Crystal, Symmetry, Theory, Cell volume per atom [Å³ per atom]
NbRhAu intermetallic, "I4mm, No. 107", r²SCAN, 16.4